Ba8Si3GeO16 in Pm by DFT-LDA (remark: doubtful: it includes the strain energy of another functional's geometry) → mixing enthalpy with respect to Pnma Ba$_2$SiO$_4$ and Pnma Ba$_2$GeO$_4$ 2.651 meV/atom